Al4 Mg1 Nb2 (I4/mmm, tetragonal); DFT (r2SCAN); incompressibility 110 GPa
Ga1 Ir2 O6 (P4̄2₁m, tetragonal); DFT (r2SCAN); incompressibility 262 GPa
Mg2 Rh3 Zn1 (Cmmm, orthorhombic); DFT (r2SCAN); incompressibility 146 GPa
Mg2 Si2 Th1 (P4/mmm, tetragonal); DFT (r2SCAN); incompressibility 85 GPa
BiSc3S6 (Pnma); r²SCAN+rVV10; incompressibility 65 GPa
V5GeSi2 (I4/mcm); DFT (r2SCAN); incompressibility 197 GPa
Al8BiAs7 (F-43m); DFT (r2SCAN); incompressibility 70 GPa
BiB15Se16 (Cm); r²SCAN+D4; incompressibility 44 GPa
Br5 Cs3 Pd1 (P4/mbm, tetragonal); r²SCAN+rVV10; incompressibility 14 GPa
Hf2 Os1 Rh1 (Fm3̄m, cubic); DFT (r2SCAN); incompressibility 212 GPa
Cu1 Mn1 O4 V1 (Cmcm, orthorhombic); r²SCAN+U; incompressibility 122 GPa
NaNdTiO4 (P4/nmm); DFT (r2SCAN); incompressibility 126 GPa
Br1 O1 V1 (Pmmn, orthorhombic); r²SCAN+U+rVV10; incompressibility 45 GPa
Rb2 Te5 (C2/m, monoclinic); r²SCAN+rVV10; incompressibility 18 GPa
Cr4 Cu3 La1 O12 (Im3̄, cubic); DFT (r2SCAN); incompressibility 228 GPa
K1 Sb1 Zn1 (P6₃/mmc, hexagonal); DFT (r2SCAN); incompressibility 29 GPa
NdNiGa (Pnma); DFT (r2SCAN); incompressibility 85 GPa
Cs1 Ir2 O6 (Fd3̄m, cubic); DFT (r2SCAN); incompressibility 138 GPa
Ga4S3 (Pnnm); r²SCAN+rVV10; incompressibility 39 GPa
TiSnSe3 (Pnma); r²SCAN+rVV10; incompressibility 30 GPa
NaMgSb (P4/nmm); DFT (r2SCAN); incompressibility 29 GPa
Ba1 Rh1 Sb2 (Cmcm, orthorhombic); r²SCAN+rVV10; incompressibility 69 GPa
HgGaSbTe (R3m); DFT (r2SCAN); incompressibility 46 GPa
zinc-blende GaN; r²SCAN+rVV10; incompressibility 200 GPa; vs experiment: GaN (hexagonal, P63mc): bulk modulus = 210 GPa (Voigt average of measured single-crystal stiffnesses)